Computed values

With r2SCAN, we obtain for Nb_Ru at the unstable stacking fault along the 1/3[1-100] slip path on (0001) in elemental ruthenium in #194 a Bader charge of Nb at the site nearest the fault plane of 1.29 e, a nearest-neighbour distance of Nb at the site closest to the fault plane of 2.66 Å, a Bader charge of Nb far from the fault of 1.32 e, a shortest bond length of Nb in the bulk-like region away from the fault of 2.675 Å and a relaxation volume far from the fault of 4.0 Å3.

With r2SCAN+rVV10, we obtain for one Nb atom on suspended single-layer 1H-MoS2 with a vacancy cluster of one Mo plus three nearest-neighbour S atoms, cut from the top face (where the adatom comes to rest after approaching the upper face) a net Bader charge of Nb of 1.33 e, a μ_Nb (Hirshfeld) of 0.18 μB, a total spin magnetic moment of 1 μB, a minimum Nb–S distance of 2.41 Å and a minimum Nb–Mo distance of 2.69 Å.